First-principles data

Task: estimate the RPBE result for Mn at a substitutional site in Mo (remark: a doubtful electronic state; the same calculation in PBEsol missed its lab check).
Answer: relaxation volume -2.5 Å^3, formation energy sensitivity to equibiaxial tensile strain in the (110) plane, ∂E_form/∂ε 44 meV/% and strain coefficient of the formation energy for uniaxial stress along [100], tension positive 20 meV/%